We ran PBEsol on rhombohedral aluminium monoxycarbide (Al2CO) [R-3m] (external pressure of 3 GPa) (remark: without LO-TO splitting) and found that its highest phonon wavenumber at q = 0 (without LO–TO splitting) is 775 cm⁻¹.

We ran HSE06 on orthorhombic Pb2RbCsBr6 [Pmn2_1] and found that its computed band gap is 3.6 eV.